First-principles data

compound & symmetry & theory & result \\
\hline
YScN2 & I41/amd & PET-OMAD-S+D3(BJ) (machine-learned potential) & second-order elastic constant C44 131.3 GPa; polycrystalline Poisson's ratio ν (Hill average) 0.193; longitudinal wave speed c_L in a polycrystal 8.319 km s⁻¹; polycrystalline transverse sound velocity 5.132 km s⁻¹; elastic Debye temperature θ_D 727.2 K \\
InRuZr6 & R-3 & MACE-MPA-0 (machine-learned potential) & second-order elastic constant C44 39.23 GPa; polycrystalline Poisson's ratio ν (Hill average) 0.314; longitudinal wave speed c_L in a polycrystal 4.531 km s⁻¹; polycrystalline transverse sound velocity 2.360 km s⁻¹; elastic Debye temperature θ_D 283.5 K \\
Ag3As2Cs3 & R-3m & PET-MAD-S 1.6+D3(BJ) (machine-learned potential) & second-order elastic constant C44 9.82 GPa; polycrystalline Poisson's ratio ν (Hill average) 0.340; longitudinal wave speed c_L in a polycrystal 2.421 km s⁻¹; polycrystalline transverse sound velocity 1.192 km s⁻¹; elastic Debye temperature θ_D 125.3 K \\
Mo3Si5C8 & R3m & MACE-MPA-0 (machine-learned potential) & second-order elastic constant C44 80.31 GPa; polycrystalline Poisson's ratio ν (Hill average) 0.266 \\
Na2Ta2SeS3 & P3m1 & PET-OMAD-S (machine-learned potential) & second-order elastic constant C44 40.35 GPa; polycrystalline Poisson's ratio ν (Hill average) 0.243; longitudinal wave speed c_L in a polycrystal 4.566 km s⁻¹; polycrystalline transverse sound velocity 2.659 km s⁻¹; elastic Debye temperature θ_D 335.1 K \\
BaBiBrCa & R-3m & PET-MAD-S 1.6 (machine-learned potential) & second-order elastic constant C44 18.98 GPa; polycrystalline Poisson's ratio ν (Hill average) 0.284; longitudinal wave speed c_L in a polycrystal 3.045 km s⁻¹; polycrystalline transverse sound velocity 1.672 km s⁻¹; elastic Debye temperature θ_D 162.5 K \\
Ti2Ta5 & I4/mmm & SevenNet-l3i5 (machine-learned potential) & second-order elastic constant C44 18.47 GPa; polycrystalline Poisson's ratio ν (Hill average) 0.434; longitudinal wave speed c_L in a polycrystal 3.613 km s⁻¹; polycrystalline transverse sound velocity 1.232 km s⁻¹; elastic Debye temperature θ_D 159.5 K \\
Fe3MnNi3 & R3m & PET-OMat-S (machine-learned potential) & second-order elastic constant C44 58.64 GPa; polycrystalline Poisson's ratio ν (Hill average) 0.102 \\
SiSbTe3 & R-3 & SevenNet-l3i5+D3(BJ) (machine-learned potential) & second-order elastic constant C44 18.02 GPa; polycrystalline Poisson's ratio ν (Hill average) 0.279 \\
CaHfN2 & R-3m & SevenNet-0 (machine-learned potential) & second-order elastic constant C44 81.44 GPa; polycrystalline Poisson's ratio ν (Hill average) 0.222; longitudinal wave speed c_L in a polycrystal 5.798 km s⁻¹; polycrystalline transverse sound velocity 3.467 km s⁻¹; elastic Debye temperature θ_D 483.6 K \\
S3W & P4/nmm & PET-OMAD-S (machine-learned potential) & second-order elastic constant C44 0.85 GPa; polycrystalline Poisson's ratio ν (Hill average) 0.281 \\
Fe3AlSi2 & P4/mmm & MACE-MPA-0 (machine-learned potential) & second-order elastic constant C44 155.3 GPa; polycrystalline Poisson's ratio ν (Hill average) 0.276; longitudinal wave speed c_L in a polycrystal 8.392 km s⁻¹; polycrystalline transverse sound velocity 4.666 km s⁻¹; elastic Debye temperature θ_D 703.8 K \\